When the reaction SiHCl* → Si* + HCl(g) (elimination from an adsorbed fragment; the group's Cl leaves with one of its own H atoms) bridging the two atoms of one dimer (Ge and Ge) on otherwise H-covered Si(001)-2×1, with its top layer of Ge (2.36 nm² cell) is calculated with r2SCAN+rVV10, the ZPE contribution to the activation energy is -0.12 eV and the ΔZPE of reaction (to separated products) is -0.08 eV.
We ran r2SCAN+rVV10 on the etch step (*Ge)2(*GeCl)GeCl → (*Ge)2GeCl2 + *Ge (Cl moving from its neighbour; once the site has reacted with 1 Cl2) on clean Ge(100)-p(2×2) with buckled dimers (in-plane supercell area: 1.28 nm2) and found that its zero-point-energy contribution to the activation barrier is -0.02 eV.
We ran r2SCAN+rVV10 on the reaction Si-H* + SiH4 → Si-SiH3* + H2 (ligand exchange on a hydrogen-ended surface) on H:Si(100)-2×1 with both atoms of every dimer singly terminated (computational cell spanning 1.18 nm^2) and found that its zero-point energy correction to the activation barrier from the adsorbed state is -0.06 eV, its change in zero-point energy from the separated reactants to the transition state is -0.02 eV, its ΔE_ZPE for reactant adsorption before reaction is 0.04 eV and its ΔZPVE from isolated reactants to isolated products is -0.11 eV.
We ran r2SCAN+rVV10 on the reaction O-SiMe2(NMe2)* + iPrOH → O-SiMe2(OiPr)* + HNMe2 (co-reactant's ligand exchange; following O-H* + SiMe2(NMe2)2 → O-SiMe2(NMe2)* + HNMe2; the grafted Si is bonded to one O of the surface) on α-cristobalite SiO2(101) with single silanols (one OH per surface Si) at 4.9 per nm² (1.63 nm² simulation cell) and found that its zero-point energy correction to the activation energy from the adsorbed state is -0.01 eV, its ΔE_ZPE of the TS with respect to the separated reactants is 0.01 eV, its ΔE_ZPE of adsorption, prior to reaction is 0.02 eV and its difference in zero-point energy between the separated products and the separated reactants (products minus reactants) is 0.02 eV.
We ran r2SCAN+rVV10 on the reaction SiH4(g) + Cl* → H* + SiH3Cl(g) (exchange with a surface group; the two bonds swap partners) at a surface Si atom on chlorine-terminated Si(001)-2×1 surface with one carbon atom just beneath the reaction site (2.36 nm² simulation cell) and found that its zero-point energy correction to the activation energy from the adsorbed state is 0.02 eV, its ΔE_ZPE of the TS with respect to the separated reactants is 0.05 eV, its ΔE_ZPE of adsorption, prior to reaction is 0.03 eV and its difference in zero-point energy between the separated products and the separated reactants (products minus reactants) is 0.04 eV.
When the reaction N-MoCl4* + NH3 + NH3 → N-MoCl3(NH2)* + NH3·HCl (co-reactant's ligand exchange; following N-H* + MoCl5 → N-MoCl4* + HCl; the grafted Mo is bonded to one N of the surface; one surface proton has also moved) on β-Si3N4(0001) terminated with 6.0 NH2 and 6.0 NH groups per nm² (1.50 nm² simulation cell) is calculated with r2SCAN+rVV10 (remark: the saddle may be that of another motion), the zero-point energy correction to the activation energy from the adsorbed state is 0.00 eV and the ΔE_ZPE of the TS with respect to the separated reactants is 0.18 eV.
We ran r2SCAN+rVV10 on the reaction H* + H* → H2(g) (recombinative desorption) at the two atoms of one dimer (Ga-H and As-H) on otherwise clean GaAs(001)-c(4×4)α (the dimer is the middle one of its block, 1.28 nm² cell) (remark: the surface rearranged as it relaxed) and found that its ZPE contribution to the activation energy is -0.08 eV and its ΔZPE of reaction (to separated products) is -0.12 eV.